- β-CSi, B substitutional on C next to a C vacancy, 3C, q = +1, Cs symmetry: PBEsol at r²SCAN's lattice average distance between the defect B atom and 3 neighboring Si atoms 1.903 Å